Calculated properties

Task: estimate the HSE03 result for RuCuAl<sub>6</sub> in Fm-3m.
Answer: computed bandgap 0.00 eV